First-principles data

TASK gives C_i near the SiO2/4H-SiC(1-100) interface (in amorphous SiO2, 1.0 Å from interface 2, coordinated by 1 C and 3 Si in charge state +2 and by 1 C and 2 Si in charge state -2) (remark: one site in one model; shallow levels aren't counted; includes a wider rearrangement of the stack; the defect moves or rebonds away from this site; its depth differs with its charge) a stable charge with the Fermi level at the VBM of 4H-SiC of 2 e and a stable charge with the Fermi level at the CBM of 4H-SiC of 0.00 e.